First-principles data

ZnSe, Zn-site Sn (Sn_{Zn}), total spin moment of 1 μB in the +1 charge state and 0 μB in the 0 charge state by HSE06 + one-dimensional multiphonon theory (remark: other routes probably dominate; such values missed their lab check badly, and real capture can be far faster) → direct multiphonon capture cross-section at 300 K (electron capture at charge +1) 4.2e-15 cm², direct multiphonon capture cross-section at 150 K (electron capture at charge +1) 4.5e-16 cm², direct multiphonon capture cross-section at 450 K (electron capture at charge +1) 1.2e-14 cm², direct multiphonon capture coefficient at 300 K (electron capture at charge +1) 1.3e-07 cm³/s, activation energy of the capture cross-section near 300 K (electron capture at charge +1) 0.08 eV
monoclinic ZrO2 in P21/c, no. 14, O-site C (C_{O}), O site in a shell of 4 Zr, mean radius 2.21 Å, charge states 0 and -1 with net moments of 0 μB and 1 μB respectively, the 0 state being metastable by DD-r²SCAN + one-dimensional multiphonon theory with HSE06 coupling (remark: one charge is never the lowest (negative U); a lower electronic state was found; the carrier changes its orbital on the way; one vibration describes it poorly; from an extrapolated curve; such values missed their lab check badly, and real capture can be far faster) → direct multiphonon capture cross-section at 300 K (electron capture at charge 0) 5e-16 cm²
beta-Si3N4, Ge–P complex (Ge_{Si}–P_{Si}), N↑ − N↓ equivalent to 1 μB at q = 0 and 0 μB at q = -1, higher-lying local minimum at q = -1 by HSE06 + one-dimensional multiphonon theory (remark: one charge is never the lowest (negative U); near or past the s-wave limit, so it only shows fast capture; such values missed their lab check badly, and real capture can be far faster) → direct multiphonon capture cross-section at 300 K (electron capture at charge 0) 1.2e-13 cm², direct multiphonon capture cross-section at 150 K (electron capture at charge 0) 1.6e-13 cm², direct multiphonon capture cross-section at 450 K (electron capture at charge 0) 9.5e-14 cm², direct multiphonon capture coefficient at 300 K (electron capture at charge 0) 1.6e-06 cm³/s, activation energy of the capture cross-section near 300 K (electron capture at charge 0) -0.01 eV
alpha-quartz GeO2, interstitial H atom (H_{i}), total spin moment of 1 μB in the 0 charge state and 0 μB in the -1 charge state by HSE06 + one-dimensional multiphonon theory (remark: one charge is never the lowest (negative U); one vibration describes it poorly; from an extrapolated curve; other routes probably dominate; depends on where the coupling is taken; such values missed their lab check badly, and real capture can be far faster) → direct multiphonon capture cross-section at 300 K (hole capture at charge -1) 1.3e-19 cm², direct multiphonon capture cross-section at 150 K (hole capture at charge -1) 2.9e-20 cm², direct multiphonon capture cross-section at 450 K (hole capture at charge -1) 7.7e-19 cm², direct multiphonon capture coefficient at 300 K (hole capture at charge -1) 4.8e-13 cm³/s, activation energy of the capture cross-section near 300 K (hole capture at charge -1) 0.09 eV
HfO2 in Pca21, no. 29, Hf-site W (W_{Hf}), total spin moment of 2 μB in the 0 charge state and 3 μB in the -1 charge state by HSE06 + one-dimensional multiphonon theory (remark: such values missed their lab check badly, and real capture can be far faster) → direct multiphonon capture cross-section at 300 K (electron capture at charge 0) 5.3e-15 cm², direct multiphonon capture cross-section at 150 K (electron capture at charge 0) 8.6e-15 cm², direct multiphonon capture cross-section at 450 K (electron capture at charge 0) 3.8e-15 cm², direct multiphonon capture coefficient at 300 K (electron capture at charge 0) 4.5e-08 cm³/s, activation energy of the capture cross-section near 300 K (electron capture at charge 0) -0.02 eV
BN in F-43m, no. 216, antisite B on the N sublattice (B_{N}), total spin moment of 1 μB in the +1 charge state and 2 μB in the 0 charge state by HSE06 + one-dimensional multiphonon theory (remark: the spin is unsure; from an extrapolated curve; other routes probably dominate; such values missed their lab check badly, and real capture can be far faster) → direct multiphonon capture cross-section at 300 K (electron capture at charge +1) 9.1e-24 cm², direct multiphonon capture cross-section at 150 K (electron capture at charge +1) 1e-23 cm², direct multiphonon capture cross-section at 450 K (electron capture at charge +1) 2.2e-23 cm², direct multiphonon capture coefficient at 300 K (electron capture at charge +1) 1.7e-16 cm³/s, activation energy of the capture cross-section near 300 K (electron capture at charge +1) 0.03 eV
Si, Zn–Na complex (Zn_{Si}–Na_{i}), total spin moment of 1 μB in the 0 charge state and 0 μB in the -1 charge state by DD-r²SCAN + one-dimensional multiphonon theory with HSE06 coupling (remark: from an extrapolated curve; other routes probably dominate; such values missed their lab check badly, and real capture can be far faster) → direct multiphonon capture cross-section at 300 K (electron capture at charge 0) 6.6e-21 cm²
bixbyite In2O3, In-site Re (Re_{In}), In site in a shell of 6 O, mean radius 2.18 Å, charge states +2 and +1 with net moments of 2 μB and 3 μB respectively, the +2 state being metastable by DD-r²SCAN + one-dimensional multiphonon theory with HSE06 coupling (remark: the host also self-traps holes; from an extrapolated curve; the repulsion is overstated; depends on where the coupling is taken; such values missed their lab check badly, and real capture can be far faster) → direct multiphonon capture cross-section at 300 K (hole capture at charge +1) 1.9e-24 cm²
GaAs, As-site O (O_{As}), total spin moment of 0 μB in the +1 charge state and 1 μB in the 0 charge state by HSE06 + one-dimensional multiphonon theory (remark: one charge is never the lowest (negative U); such values missed their lab check badly, and real capture can be far faster) → direct multiphonon capture cross-section at 300 K (hole capture at charge 0) 7.8e-19 cm², direct multiphonon capture cross-section at 150 K (hole capture at charge 0) 3.1e-21 cm², direct multiphonon capture cross-section at 450 K (hole capture at charge 0) 1.2e-17 cm², direct multiphonon capture coefficient at 300 K (hole capture at charge 0) 1.2e-11 cm³/s, activation energy of the capture cross-section near 300 K (hole capture at charge 0) 0.19 eV
ZnO, Ga–vacancy complex (Ga_{Zn}–v_{Zn}), total spin moment of 1 μB in the 0 charge state and 0 μB in the -1 charge state by r²SCAN + one-dimensional multiphonon theory with HSE06 coupling (remark: such values missed their lab check badly, and real capture can be far faster) → direct multiphonon capture cross-section at 300 K (electron capture at charge 0) 2.5e-20 cm²
Ge, Ga–In complex (Ga_{Ge}–In_{Ge}), total spin moment of 1 μB in the -1 charge state and 0 μB in the -2 charge state by HISS + one-dimensional multiphonon theory with HSE06 coupling (remark: the pair isn't bound at some charges; such values missed their lab check badly, and real capture can be far faster) → direct multiphonon capture cross-section at 300 K (electron capture at charge -1) 3.2e-18 cm²
tetragonal SrTiO3 in I4/mcm, vacancy of Ti, net spin 0 μB at charge 0 and 1 μB at charge -1, in a metastable form at charge 0 by HSE06 + one-dimensional multiphonon theory (remark: a lower electronic state was found; one charge is never the lowest (negative U); one charge would lose its carrier to a band; depends on the cell's size; may include a distortion of the host itself; other routes probably dominate; such values missed their lab check badly, and real capture can be far faster) → direct multiphonon capture cross-section at 300 K (hole capture at charge -1) 1.3e-19 cm², direct multiphonon capture cross-section at 150 K (hole capture at charge -1) 5.4e-23 cm², direct multiphonon capture cross-section at 450 K (hole capture at charge -1) 2.5e-18 cm², direct multiphonon capture coefficient at 300 K (hole capture at charge -1) 8.8e-13 cm³/s, activation energy of the capture cross-section near 300 K (hole capture at charge -1) 0.22 eV